[HSE] Zn₃SbI₂Cl (space group Pm, No. 6): assured complexity factor of the electrons in HSE06 = 1, assured density-of-states mass of the electrons in HSE06 = 0.25 mₑ, least vertical distance from the electrons' band to the next, near its edge, in HSE06, up to 5 eV = 0.44 eV, mean mass of the heavier carrier in HSE06 = 0.335 mₑ
[HSE] Ba₂PrInTe₅ (space group Cmc2₁, No. 36) (remark: without spin-orbit coupling): assured complexity factor of the electrons in HSE06 = 1.2, assured density-of-states mass of the electrons in HSE06 = 0.28 mₑ, least vertical distance from the electrons' band to the next, near its edge, in HSE06, up to 5 eV = 0.33 eV